Crystal, Space group, System, Functional, Result
Ho2Pt6B, R-3m, (0001) surface, r²SCAN, surface energy σ 1.22 J m-2
Zn₅Te₄S, No. 82, -, r2SCAN+rVV10, formation energy -0.60 eV/atom
Sr₄Ta₂O₉, No. 165, -, r2SCAN+rVV10, crystallographic density Dx 6.28 g/cm3; formation energy with respect to competing phases 51 meV/atom; E_coh per atom 6.62 eV/atom
La₆WO₁₂, No. 148, -, r2SCANh, electronic dielectric constant 4.16; lowest zone-centre optical mode frequency 86 cm-1; frequency of the highest optical mode at the Γ point (LO–TO splitting included) 775 cm-1